First-principles data

Crystal; Space group; Method; Surface energy [J/m2]
Sc3SbSe2 (10-1) surface; No. 15; r2SCAN; 0.47
Pr3Si2S8Br (110) surface; No. 15; r2SCAN; 0.46